- NiAgCu5 [R3m], biaxially strained by +1% in the (0001) plane: r²SCAN lattice parameter a 2.625 Å, cell parameter along the c axis 43.49 Å, calculated density 9.299 g/cm3, mean distance to the closest neighbouring atom 2.516 Å, minimum distance from Ni to its nearest neighbors 2.467 Å, maximum distance from Ni to its first-shell neighbors 2.703 Å
- Ru2CuAl6 [C2/c]: r²SCAN lattice parameter a 7.152 Å, length of lattice vector b 12.36 Å, cell parameter along the c axis 7.102 Å, calculated density 4.802 g/cm3, mean distance to the closest neighbouring atom 2.508 Å, lattice parameter β (conventional cell) 109.5 °
- L12 Ni3Al: r²SCAN lattice parameter a 3.526 Å, calculated density 7.690 g/cm3, mean distance to the closest neighbouring atom 2.493 Å, shortest Ni–X distance (X any atom) 2.493 Å [observed: a = 3.57 Å (L1_2 (γ'), 298 K, stoichiometric), density = 7.5 g/cm³]
- Zr2Ni4GaSb [P-3m1]: r²SCAN lattice parameter a 4.134 Å, cell parameter along the c axis 8.176 Å, calculated density 8.355 g/cm3, mean distance to the closest neighbouring atom 2.530 Å, minimum distance from Sb to its nearest neighbors 2.521 Å, maximum distance from Sb to its first-shell neighbors 2.521 Å
- Y2Ga2Ge2N [I4/mmm], 2.5 GPa: r²SCAN lattice parameter a 4.225 Å, cell parameter along the c axis 14.34 Å, calculated density 6.184 g/cm3, mean distance to the closest neighbouring atom 2.366 Å, minimum distance from Y to its nearest neighbors 2.287 Å, maximum distance from Y to its first-shell neighbors 2.287 Å
- ZrSiO4 [I41/amd]: HSE lattice parameter a 6.616 Å, cell parameter along the c axis 5.973 Å, calculated density 4.657 g/cm3, mean distance to the closest neighbouring atom 1.708 Å, minimum distance from O to its nearest neighbors 1.623 Å, maximum distance from O to its first-shell neighbors 1.623 Å [observed: a = 6.58, c = 5.93 Å (zircon), density = 4.68 g/cm³ (zircon, 298 K, approximate)]
- Ca2AgAuAs2 [P-6m2]: r²SCAN lattice parameter a 4.432 Å, cell parameter along the c axis 7.906 Å, calculated density 6.603 g/cm3, mean distance to the closest neighbouring atom 2.783 Å
- Sc3Ag3VTe8 [R-3m]: GGA-PBEsol lattice parameter a 7.978 Å, cell parameter along the c axis 21.44 Å, calculated density 6.450 g/cm3, mean distance to the closest neighbouring atom 2.842 Å, minimum distance from Ag to its nearest neighbors 2.938 Å, maximum distance from Ag to its first-shell neighbors 2.946 Å
- La4CoAg2 [C2/m], 4 GPa: GGA-PBEsol lattice parameter a 11.28 Å, length of lattice vector b 5.043 Å, cell parameter along the c axis 6.257 Å, calculated density 8.282 g/cm3, mean distance to the closest neighbouring atom 2.658 Å, minimum distance from Co to its nearest neighbors 2.521 Å
- Fe4MnAl2 [R-3m], 2 GPa: GGA-PBEsol lattice parameter a 4.028 Å, cell parameter along the c axis 17.21 Å, calculated density 6.843 g/cm3, mean distance to the closest neighbouring atom 2.401 Å, mean distance between the manganese site and the 8 closest atoms 2.467 Å
- NaYCo4O8 [F-43m]: r²SCAN lattice parameter a 8.365 Å, calculated density 5.398 g/cm3, mean distance to the closest neighbouring atom 1.952 Å
- W2Mo2SeTe7 [P3m1]: r²SCAN+rVV10 lattice parameter a 3.515 Å, cell parameter along the c axis 28.16 Å, calculated density 8.439 g/cm3, mean distance to the closest neighbouring atom 2.696 Å, minimum distance from Se to its nearest neighbors 2.571 Å, maximum distance from Se to its first-shell neighbors 2.571 Å
- YMnC2 [Cmcm], moments aligned in the same direction: GGA-PBEsol lattice parameter a 4.235 Å, length of lattice vector b 9.213 Å, cell parameter along the c axis 4.802 Å, calculated density 5.950 g/cm3, mean distance to the closest neighbouring atom 1.842 Å
- AuIn2 [Pnma], biaxially strained by +1.6% in the (100) plane: r²SCAN lattice parameter a 7.352 Å, length of lattice vector b 4.241 Å, cell parameter along the c axis 8.756 Å, calculated density 10.38 g/cm3, mean distance to the closest neighbouring atom 2.855 Å, minimum distance from In to its nearest neighbors 2.777 Å [observed: unstrained AuIn2 (Fm-3m): density = 10.3 g/cm³]
- CoNi3Se4 [P-43m]: GGA-PBEsol lattice parameter a 5.213 Å, calculated density 6.457 g/cm3, mean distance to the closest neighbouring atom 2.290 Å, minimum distance from Se to its nearest neighbors 2.284 Å, maximum distance from Se to its first-shell neighbors 2.333 Å
- Zr3Pt2S7Se3 [P3m1]: r²SCAN+D3(BJ) lattice parameter a 3.650 Å, cell parameter along the c axis 28.30 Å, calculated density 5.721 g/cm3, mean distance to the closest neighbouring atom 2.527 Å
- HfSSe [P63mc]: r²SCAN+rVV10 lattice parameter a 3.687 Å, cell parameter along the c axis 12.23 Å, calculated density 6.678 g/cm3, mean distance to the closest neighbouring atom 2.580 Å
- MgMnRu2 [R-3m]: GGA-PBEsol lattice parameter a 4.230 Å, cell parameter along the c axis 10.33 Å, calculated density 8.760 g/cm3, mean distance to the closest neighbouring atom 2.579 Å
- SmAg2Zn [C2/c]: GGA-PBEsol lattice parameter a 5.412 Å, length of lattice vector b 12.93 Å, cell parameter along the c axis 5.347 Å, calculated density 8.752 g/cm3, mean distance to the closest neighbouring atom 2.745 Å, lattice parameter β (conventional cell) 118.9 °
- ZrCo3 [Pm-3m]: GGA-PBEsol lattice parameter a 3.685 Å, calculated density 8.893 g/cm3, mean distance to the closest neighbouring atom 2.606 Å
- TaV7 [I4/mmm], at 4 GPa: r²SCAN lattice parameter a 4.248 Å, cell parameter along the c axis 12.07 Å, calculated density 8.193 g/cm3, mean distance to the closest neighbouring atom 2.579 Å, minimum distance from Ta to its nearest neighbors 2.642 Å, maximum distance from Ta to its first-shell neighbors 2.642 Å
- Ba3HfMn2O9 [P-3m1]: r²SCAN lattice parameter a 5.626 Å, cell parameter along the c axis 6.905 Å, calculated density 7.407 g/cm3, mean distance to the closest neighbouring atom 2.112 Å, minimum distance from Ba to its nearest neighbors 2.757 Å, maximum distance from Ba to its first-shell neighbors 2.888 Å
- Sr2Ca2MgCdP4 [Cm], uniaxial strain ε = +1% along [100]: r²SCAN lattice parameter a 16.86 Å, length of lattice vector b 4.265 Å, cell parameter along the c axis 6.974 Å, calculated density 3.416 g/cm3, mean distance to the closest neighbouring atom 2.753 Å, minimum distance from Sr to its nearest neighbors 3.057 Å
- LaY2O4 [Cmcm], biaxially strained by -1.5% in the (001) plane: r²SCAN lattice parameter a 3.307 Å, length of lattice vector b 11.04 Å, cell parameter along the c axis 11.17 Å, calculated density 6.199 g/cm3, mean distance to the closest neighbouring atom 2.295 Å, minimum distance from O to its nearest neighbors 2.230 Å